PBEsol gives a Ta-for-Hf substitution (Ta_Hf) (15-fold site) in AlHf3N in Cmcm (substituted fraction x = 1/18) an energy of substitution of 0.53 eV.